DFT results

Ag atom inserted into amorphous Al2O3, defect charge +1, EF at mid-gap, mean over cells (lowest-energy site in each)
functional: HSE06 on r²SCAN geometries
remark: not checked against measurements; a learned potential made the glass; the glass settled further in some cells
E_sol vs. isolated Ag atom: -0.93 eV

Rh-Al compound RhAl [Pm-3m], cobalt-for-aluminum substitution
functional: DFT (r2SCAN)
remark: not checked against measurements
dissolution energy of Co with elemental bulk Co and Al as reference states: 1.98 eV